First-principles data

Q³ α-cristobalite SiO$_2$(101) surface (4.9 SiOH nm⁻²), band of the C-H stretch of CH3 bonded to N (one mode per cell) at the reacting site after the step Hf-O-H* + SiH(NMe2)3 → Hf-O-SiH(NMe2)2* + HNMe2 (earlier: HfCl4 binds at O-H and loses Cl as HCl, then H2O replaces the grafted group's Cl with OH, releasing HCl (three times)), slab model with a cell area of 1.6 nm²; r2SCAN+rVV10 (remark: the product may have lower forms); avg. bond length (stretching bonds): 1.096 Å; bond-projected interatomic force constant in Cartesian coordinates: 29.0 eV/Å²